{"compound": "TaPbGe2", "space_group": "P-4m2", "method": "revPBE", "theoretical energy gap [eV]": 0.00}
{"compound": "TaVO5", "space_group": "P2/m", "system": "+2% biaxial strain in the (001) plane", "method": "HSEsol", "theoretical energy gap [eV]": 1.89}
{"compound": "ScSbSe3", "system": "two-dimensional crystal", "method": "DFT-PBE", "theoretical energy gap [eV]": 1.21}
{"compound": "InAlBN3", "space_group": "Cm, no. 8", "method": "revPBE", "theoretical energy gap [eV]": 1.79}
{"compound": "BaAl2ZrO6", "space_group": "R32", "system": "at 12 GPa", "method": "HSE06@PBE", "theoretical energy gap [eV]": 5.04}
{"compound": "Ti2Ru3RhAl2", "space_group": "P4/mmm", "system": "+1% biaxial strain in the (001) plane", "method": "DFT-r2SCAN", "theoretical energy gap [eV]": 0.00}
{"compound": "MgCdCo2O4", "space_group": "Pm", "method": "DFT-PBEsol", "remark": "not the ground state", "theoretical energy gap [eV]": 0.00}
{"compound": "InBiPBr", "system": "two-dimensional crystal, +4% biaxial strain in its plane", "method": "DFT-HSE06", "remark": "doubtful: the gap is so narrow that the bands may be crossed or inverted", "theoretical energy gap [eV]": 0.10}